Calculated properties

Formula, System, Functional, Remark, Result
the reaction COH* → CO* + H* on Si-terminated tetragonal WSi2(112), -, harmonic transition-state theory on r²SCAN+rVV10//rev-vdW-DF2, the same calculation in rev-vdW-DF2 missed its lab check on barriers; a lower minimum than the products' lies just after the saddle, "log10(k_rev/s⁻¹) at 300 °C, per site at unit coverages 0.9"
the reaction BC* → B* + C* on Si-terminated tetragonal MoSi2(112), -, harmonic transition-state theory on r²SCAN+rVV10//rev-vdW-DF2, the same calculation in rev-vdW-DF2 missed its lab check on barriers; the surface itself rearranges; an adsorbed atom has sunk below the surface; the saddle has no imaginary mode on a rigid slab, "log10(k_rev/s⁻¹) at 300 °C, per site at unit coverages 2.9"
decomposition of adsorbed SiI3OCH(CH2N(CH3)2)(CH3) to adsorbed SiI2OCH(CH2N(CH3)2)(CH3) and an adsorbed iodine atom on the silicon-terminated (111) surface of NiSi2, -, harmonic transition-state theory on RPBE//rev-vdW-DF2, -, "log10(k_rev/s⁻¹) at 300 °C, per site at unit coverages 2.4; log10 of the probability of reaction per surface impingement from the gas at 300 °C -13.8"
Ta(CH3)3Cl2_ads → Ta(CH3)3Cl_ads + Cl_ads on aluminum-terminated Al3Ta(110), -, harmonic transition-state theory on r²SCAN+rVV10//rev-vdW-DF2, the same calculation in rev-vdW-DF2 missed its lab check on barriers, "log10(k_rev/s⁻¹) at 300 °C, per site at unit coverages -4.6; log10 of the probability of reaction per surface impingement from the gas at 300 °C -3.3"
reaction SiI3N(C(CH3)(NCH3))(CH3)* → Me-amd* + SiI3* on Sc/Si-terminated ScSi(010) (axes c < a < b), "Me-amd: N,N'-dimethylacetamidinate", harmonic transition-state theory on RPBE//rev-vdW-DF2, "the program warned about an electronic state; it probably has a faster way to split; only an estimate, as no saddle converged; a reactant or product has no intact minimum", "log10(k_rev/s⁻¹) at 300 °C, per site at unit coverages -13.7"
dissociation of adsorbed C2H6 into adsorbed C2H5 and H on the Al/Ir-terminated IrAl(110) surface, -, harmonic transition-state theory on RPBE//rev-vdW-DF2, -, "log10(k_rev/s⁻¹) at 300 °C, per site at unit coverages 6.8; log10 of the probability of reaction per surface impingement from the gas at 300 °C -10.8"
reaction cyclo[CCHCHCHCH]* → cyclo[CCCHCHCH]* + H* on Al/Sc-terminated Al3Sc(111) precovered with 13.8 Al per nm², cell cross-section 1.16 nm^2, harmonic transition-state theory on r²SCAN+rVV10//rev-vdW-DF2, the same calculation in rev-vdW-DF2 missed its lab check on clean surfaces' barriers; the surface itself rearranges; an adsorbed state may be short-lived, "log10(k_rev/s⁻¹) at 300 °C, per site at unit coverages 6.3"
H loss from adsorbed Mo(NH) to give MoN* and H* on β-Mo2N(001) with Mo/N termination, -, harmonic transition-state theory on r²SCAN+rVV10//rev-vdW-DF2, the same calculation in rev-vdW-DF2 missed its lab check on barriers, "log10(k_rev/s⁻¹) at 300 °C, per site at unit coverages 2.5"